Sc4CBiSb (Cmcm, no. 63) was studied in r2SCAN meta-GGA, where its principal EFG component Vzz at the C site equals 0.37 ×10²¹ V/m², its η of the EFG at C equals 0.01, its principal EFG component Vzz at the Bi site equals -10.4 ×10²¹ V/m², its η of the EFG at Bi equals 0.09, its absolute value of the nuclear quadrupole coupling constant of bismuth equals 106 MHz and its highest zero-field quadrupole resonance frequency of the Bi nuclei equals 17.7 MHz.
MgMn5TiP6O24 (P1, no. 1) was studied in r2SCAN+U, where its principal EFG component Vzz at the Mg site equals 1.38 ×10²¹ V/m², its η of the EFG at Mg equals 0.96, its absolute value of the nuclear quadrupole coupling constant of magnesium equals 6.65 MHz, its highest zero-field quadrupole resonance frequency of the Mg nuclei equals 1.77 MHz, its principal EFG component Vzz at the Ti site equals -2.22 ×10²¹ V/m² and its η of the EFG at Ti equals 0.76.
Within r2SCAN meta-GGA, IrRh2CoLa6 (R3, no. 146) is found to have a principal EFG component Vzz at the Co site of -1.93 ×10²¹ V/m², a η of the EFG at Co of 0.00, an absolute value of the nuclear quadrupole coupling constant of cobalt of 19.6 MHz and a highest zero-field quadrupole resonance frequency of the Co nuclei of 4.20 MHz.
Within r2SCAN meta-GGA, Ti4SiP (P4/mcc, no. 124) is found to have a principal EFG component Vzz at the P site of 8.24 ×10²¹ V/m² and a η of the EFG at P of 0.00.
Within r2SCAN meta-GGA, Rh2SbTe (P-6m2) is found to have a principal EFG component Vzz at the Te site of 4.53 ×10²¹ V/m² and a η of the EFG at Te of 0.00.
Tl2RuCl2F4 (P-1) was studied in r2SCAN meta-GGA, where its principal EFG component Vzz at the Cl site equals 14.6 ×10²¹ V/m², its η of the EFG at Cl equals 0.33, its absolute value of the nuclear quadrupole coupling constant of chlorine equals 28.8 MHz and its highest zero-field quadrupole resonance frequency of the Cl nuclei equals 14.7 MHz.
RuNi5Ti6 (C2/m, no. 12) was studied in r2SCAN meta-GGA, where its principal EFG component Vzz at the Ru site equals -4.05 ×10²¹ V/m², its η of the EFG at Ru equals 0.12, its absolute value of the nuclear quadrupole coupling constant of ruthenium equals 45.1 MHz and its highest zero-field quadrupole resonance frequency of the Ru nuclei equals 13.5 MHz.
CaSeO3 (P21/m, no. 11) was studied in r2SCAN meta-GGA, where its principal EFG component Vzz at the Ca site equals -1.74 ×10²¹ V/m², its η of the EFG at Ca equals 0.73, its absolute value of the nuclear quadrupole coupling constant of calcium equals 1.71 MHz, its highest zero-field quadrupole resonance frequency of the Ca nuclei equals 0.346 MHz, its principal EFG component Vzz at the Se site equals -35.3 ×10²¹ V/m² and its η of the EFG at Se equals 0.06.
Within r2SCAN meta-GGA, ReCuBa2O6 (R-3m, no. 166) is found to have a principal EFG component Vzz at the Cu site of 5.40 ×10²¹ V/m², a η of the EFG at Cu of 0.00, an absolute value of the nuclear quadrupole coupling constant of copper of 28.7 MHz and a highest zero-field quadrupole resonance frequency of the Cu nuclei of 14.4 MHz.
Within r2SCAN meta-GGA, La6CoIr2 (P21/c) is found to have a principal EFG component Vzz at the Co site of 3.88 ×10²¹ V/m², a η of the EFG at Co of 0.22, an absolute value of the nuclear quadrupole coupling constant of cobalt of 39.4 MHz and a highest zero-field quadrupole resonance frequency of the Co nuclei of 8.40 MHz.
Within r2SCAN+U, GaCo2AgF8 (C2/m, no. 12) is found to have a principal EFG component Vzz at the Ga site of 3.41 ×10²¹ V/m², a η of the EFG at Ga of 0.75, an absolute value of the nuclear quadrupole coupling constant of gallium of 14.1 MHz and a highest zero-field quadrupole resonance frequency of the Ga nuclei of 7.69 MHz.
Cr3WV2 (Cmmm, no. 65) was studied in r2SCAN meta-GGA, where its principal EFG component Vzz at the V site equals 0.01 ×10²¹ V/m², its principal EFG component Vzz at the W site equals -1.81 ×10²¹ V/m² and its η of the EFG at W equals 0.28.
Sn2KP2 (R-3m, no. 166) was studied in r2SCAN+rVV10, where its principal EFG component Vzz at the P site equals -3.11 ×10²¹ V/m² and its η of the EFG at P equals 0.00.
WBa3O6 (P-1, no. 2) was studied in r2SCAN meta-GGA, where its principal EFG component Vzz at the W site equals 4.91 ×10²¹ V/m² and its η of the EFG at W equals 0.33.
Within r2SCAN+rVV10, C6H10Cu2N20 (P21/c, no. 14) is found to have a principal EFG component Vzz at the Cu site of -9.34 ×10²¹ V/m², a η of the EFG at Cu of 0.26, an absolute value of the nuclear quadrupole coupling constant of copper of 49.7 MHz and a highest zero-field quadrupole resonance frequency of the Cu nuclei of 25.1 MHz.
Within r2SCAN meta-GGA, UPd2Ga (Pnma) is found to have a principal EFG component Vzz at the Pd site of -7.78 ×10²¹ V/m², a η of the EFG at Pd of 0.60, an absolute value of the nuclear quadrupole coupling constant of palladium of 124 MHz, a highest zero-field quadrupole resonance frequency of the Pd nuclei of 35.1 MHz, a principal EFG component Vzz at the Ga site of 4.97 ×10²¹ V/m² and a η of the EFG at Ga of 0.21.
Within r2SCAN meta-GGA, Zn4AgPdLa2 (Amm2, no. 38) is found to have a principal EFG component Vzz at the Pd site of 16.5 ×10²¹ V/m², a η of the EFG at Pd of 0.10, an absolute value of the nuclear quadrupole coupling constant of palladium of 264 MHz, a highest zero-field quadrupole resonance frequency of the Pd nuclei of 79.1 MHz, a principal EFG component Vzz at the Ag site of 14.7 ×10²¹ V/m² and a η of the EFG at Ag of 0.19.
Within r2SCAN meta-GGA, TiNb2Sb (Ama2) is found to have a principal EFG component Vzz at the Ti site of -1.59 ×10²¹ V/m², a η of the EFG at Ti of 0.01, an absolute value of the nuclear quadrupole coupling constant of titanium of 9.48 MHz, a highest zero-field quadrupole resonance frequency of the Ti nuclei of 2.03 MHz, a principal EFG component Vzz at the Sb site of 0.67 ×10²¹ V/m² and a η of the EFG at Sb of 0.36.
Within r2SCAN meta-GGA, La4Pd2O (I4/mmm) is found to have a principal EFG component Vzz at the O site of 3.14 ×10²¹ V/m², a η of the EFG at O of 0.00, an absolute value of the nuclear quadrupole coupling constant of oxygen of 1.94 MHz and a highest zero-field quadrupole resonance frequency of the O nuclei of 0.583 MHz.
Within r2SCAN+rVV10, TeCl3AsF6 (P21/c, no. 14) is found to have a principal EFG component Vzz at the As site of -4.23 ×10²¹ V/m², a η of the EFG at As of 0.43, an absolute value of the nuclear quadrupole coupling constant of arsenic of 31.8 MHz, a highest zero-field quadrupole resonance frequency of the As nuclei of 16.4 MHz, a principal EFG component Vzz at the Te site of -37.0 ×10²¹ V/m² and a η of the EFG at Te of 0.11.
Within r2SCAN meta-GGA, Sn2ZnPdBa (I-4m2, no. 119) is found to have a principal EFG component Vzz at the Sn site of 11.3 ×10²¹ V/m² and a η of the EFG at Sn of 0.16.
Mn2NiAg2S6 (C2/m, no. 12) was studied in r2SCAN meta-GGA, where its principal EFG component Vzz at the Mn site equals 0.64 ×10²¹ V/m², its η of the EFG at Mn equals 0.52, its absolute value of the nuclear quadrupole coupling constant of manganese equals 5.14 MHz and its highest zero-field quadrupole resonance frequency of the Mn nuclei equals 1.47 MHz.
Within r2SCAN meta-GGA, Hf2Pt3Ag (P4mm) is found to have a principal EFG component Vzz at the Ag site of -5.16 ×10²¹ V/m² and a η of the EFG at Ag of 0.00.
AlRh6Fe (C2/m, no. 12) was studied in r2SCAN meta-GGA, where its principal EFG component Vzz at the Fe site equals -0.58 ×10²¹ V/m², its η of the EFG at Fe equals 0.59, its principal EFG component Vzz at the Al site equals -0.26 ×10²¹ V/m², its η of the EFG at Al equals 0.52, its absolute value of the nuclear quadrupole coupling constant of aluminum equals 0.927 MHz and its highest zero-field quadrupole resonance frequency of the Al nuclei equals 0.265 MHz.